Calculated properties

Formula; Space group; System; Functional; Remark; Result
oxygen interstitial defect in a-Ga-Zn-O, Ga/Zn = 5/1; -; averaged over sites; HSE06 (relaxed in HSE06); "a learned potential made the glass; not checked against measurements, and a related check on crystals missed; the RPA puts such levels lower in energy"; transition level below conduction band (0/-2) 1.71 eV
H at an interstitial site in amorphous In-Ga-Sn oxide (In:Ga:Sn = 4:1:1 at. ratio); -; mean across samples; DD-PBE0; "a learned potential made the glass; not checked against measurements"; transition level below conduction band (+1/-1, between each charge's most stable site, counting only the hydride at -1) -1.01 eV
N on O's site in amorphous Ga-Zn oxide (Ga:Zn = 2:1); -; at an O site originally bonded to Ga at 1.94 Å, Zn at 1.97 Å, Zn at 1.98 Å, Ga at 2.13 Å; HSE06 (relaxed in HSE06); "a learned potential made the glass; not checked against measurements, and a related check on crystals missed; one site in one model; includes a lasting rearrangement of the glass"; "transition level below conduction band (+1/0) 1.28 eV; transition level above valence band (+1/-1) 1.44 eV; transition level above valence band (+1/0) 1.84 eV"
oxygen vacancy in amorphous gallium–zinc oxide (Ga:Zn atomic ratio 1:5); -; 150-atom supercell, sample 6; HSE06 (relaxed in HSE06); "a learned potential made the glass; not checked against measurements; the RPA puts such levels lower in energy"; transition level below conduction band (+2/0, between each charge's most stable site) -0.22 eV
Hf atom occupying the B lattice site of a freestanding h-BN single layer; -; -; rev-vdW-DF2; "depends on the cell's size; the electrons may not be bound; the conduction band edge is a weakly bound state; such values missed their lab check"; transition level below conduction band (0/-1) -0.35 eV
2H-MoS2; P63/mmc; Mg on Mo's site; hybrid DFT (HSE06); the carriers may be the host's own; transition level below conduction band (-1/-2) 0.47 eV
O at an interstitial site in amorphous In-Ga-Zn oxide (In:Ga:Zn = 10:1:1 at. ratio); -; at a site where it relaxes in charge state 0 to a peroxide ion, with O–In bonds of 2.17 and 2.21 Å on one O and 2.16 and 2.24 Å on the other; HISS; "a learned potential made the glass; not checked against measurements, and a related check on crystals missed; a single hole may be bound too weakly; one site in one model; includes a lasting rearrangement of the glass"; "transition level below conduction band (0/-1) 0.08 eV; transition level above valence band (0/-1) 2.87 eV"
oxygen interstitial defect in a-In-Zn-O, In/Zn = 1/3; -; at a site where it rests at charge 0 as a peroxide ion, with O bonded to Zn at 2.01 Å, Zn at 2.09 Å, In at 2.21 Å, and O bonded to Zn at 1.97 Å, In at 2.15 Å; DD-PBE0; "a learned potential made the glass; not checked against measurements, and a related check on crystals missed; one site in one model"; "transition level below conduction band (0/-2) 0.76 eV; transition level above valence band (0/-2) 2.08 eV"